Computed values

| formula | space group | theory | remark | total energy with respect to the I-4m2 structure [meV atom⁻¹] |
|---|---|---|---|---|
| zinc-blende SnGe | - | PBE+D3(BJ) | doubtful: it includes the strain energy of another functional's geometry | -63.48 |
| α-cristobalite GeO2 | P4_12_12 | DFT-PBE | - | -3.62 |